DFT results

According to r²SCAN, O₅ReTl₂ (space group #150) has a ΔHf of -1.37 eV atom⁻¹.
At the r2SCAN+rVV10 level, magnesium bismuthate (space group #162) shows a ΔHf of -1.35 eV atom⁻¹.
According to r²SCAN, AsCuNa₂ (space group #63) has a ΔHf of -0.47 eV atom⁻¹.
At the r2SCAN+rVV10 level, CuGa₂Li₄S₈Sb (space group #7) shows a ΔHf of -0.96 eV atom⁻¹.